{"compound": "VCu2Bi", "space_group": "No. 6", "method": "r2SCAN+rVV10", "formation energy [eV per atom]": 0.0}
{"compound": "AgSbTe", "space_group": "No. 2", "method": "r2SCAN+rVV10", "formation energy [eV per atom]": 0.0}
{"compound": "V3C2", "space_group": "No. 70", "method": "r²SCAN", "formation energy [eV per atom]": -0.6}
{"compound": "Cr2GaGe", "space_group": "No. 140", "method": "r²SCAN", "formation energy [eV per atom]": 0.1}
{"compound": "YFeInGaN4", "space_group": "No. 29", "method": "r²SCAN", "formation energy [eV per atom]": -0.6}
{"compound": "VO2(M1)", "measured": "formation enthalpy = -341.1 kcal/mol for V2O4 (α, 298 K)", "method": "r2SCAN+U+rVV10", "formation energy [eV per atom]": -2.5}
{"compound": "CaIr5Si3", "space_group": "No. 62", "method": "r²SCAN", "formation energy [eV per atom]": -0.8}
{"compound": "Ta2S5", "space_group": "C2/m", "method": "r²SCAN", "formation energy [eV per atom]": -1.1}
{"compound": "Sc3RhB2", "space_group": "P63/mmc", "method": "r²SCAN", "formation energy [eV per atom]": -0.5}
{"compound": "Ru3Au5", "space_group": "Pmmn", "method": "r²SCAN", "formation energy [eV per atom]": 0.0}
{"compound": "TiGeSi", "space_group": "No. 63", "method": "r²SCAN", "formation energy [eV per atom]": -0.5}
{"compound": "SnOS", "space_group": "No. 14", "method": "r2SCAN+rVV10", "formation energy [eV per atom]": -1.1}
{"compound": "TeSeO4", "space_group": "No. 26", "method": "r2SCAN+rVV10", "formation energy [eV per atom]": -0.9}
{"compound": "Ag3Sn5Bi2", "space_group": "No. 156", "method": "r2SCAN+rVV10", "formation energy [eV per atom]": 0.0}
{"compound": "YSiF7", "space_group": "Pmmn", "method": "r2SCAN+rVV10", "formation energy [eV per atom]": -3.8}
{"compound": "TiRu2P3", "space_group": "Pnma", "method": "r2SCAN+rVV10", "formation energy [eV per atom]": -0.8}
{"compound": "NiCoMoS4", "space_group": "No. 122", "method": "r2SCAN+rVV10", "formation energy [eV per atom]": -0.7}
{"compound": "Mn6P2Te3", "space_group": "No. 67", "method": "r2SCAN+rVV10", "formation energy [eV per atom]": -0.5}
{"compound": "Ag2ScCl7", "space_group": "No. 2", "method": "r2SCAN+rVV10", "formation energy [eV per atom]": -1.3}
{"compound": "Ge2TaSe4", "space_group": "No. 187", "method": "r2SCAN+rVV10", "formation energy [eV per atom]": -0.5}
{"compound": "Cu2HgSe2", "space_group": "No. 14", "method": "r2SCAN+rVV10", "formation energy [eV per atom]": -0.2}
{"compound": "Hg5ZnP2O", "space_group": "I212121", "system": "no spin", "method": "r2SCAN+rVV10", "formation energy [eV per atom]": 0.0}
{"compound": "PtTiF4", "space_group": "No. 14", "method": "r2SCAN+U", "formation energy [eV per atom]": -2.9}
{"compound": "Sc7Zr2S11", "space_group": "No. 2", "method": "r²SCAN", "formation energy [eV per atom]": -2.1}
{"compound": "K9ZrTi8Te18", "space_group": "No. 5", "method": "r²SCAN", "formation energy [eV per atom]": -1.1}
{"compound": "NaCu3Os4O12", "space_group": "No. 204", "method": "r2SCAN+U", "formation energy [eV per atom]": -1.1}
{"compound": "KSrRhNbO6", "space_group": "No. 70", "method": "GGA-PBEsol", "formation energy [eV per atom]": -2.1}
{"compound": "Cu2NbO4F", "space_group": "C2", "method": "r²SCAN", "formation energy [eV per atom]": -1.8}
{"compound": "FeScAlCrTe6", "space_group": "No. 4", "method": "r2SCAN+rVV10", "formation energy [eV per atom]": -0.6}
{"compound": "ScAlSiO5", "space_group": "No. 62", "method": "r²SCAN", "formation energy [eV per atom]": -3.3}
{"compound": "Rh2O3(II)-type Al2O3", "measured": "Al2O3 (corundum, R-3c): formation enthalpy = -1675.7 kJ/mol (single crystal, 298.15 K, combustion calorimetry)", "method": "r²SCAN", "formation energy [eV per atom]": -3.2}
{"compound": "Sn3O5", "space_group": "No. 71", "method": "r2SCAN+rVV10", "formation energy [eV per atom]": -1.6}